First-principles data

Task: estimate the r2SCAN+rVV10 result for Fm-3m LiF(100) on Fm-3m CaF2(110), fit 2.
Answer: work of separation 0.633 J/m², shortest distance across 2.01 Å and interface dipole 0.478 eV

Task: estimate the r2SCAN+rVV10 with HSE06 band edges result for an orthorhombic Cu$_{2}$SnTe$_{3}$(101) contact on tetragonal ZrO$_{2}$(101) (remark: this method failed a lab check: a barrier's change between two metals on one substrate).
Answer: electron barrier 1.57 eV and hole barrier 4.12 eV